Calculated properties

* hexagonal SiGe in P-6m2, uniaxial ε_[11-20] = +1.6%, ε⊥ = 0: revPBE (remark: doubtful: the gap is so narrow that the bands may be crossed or inverted) theoretical smallest direct gap 0.072 eV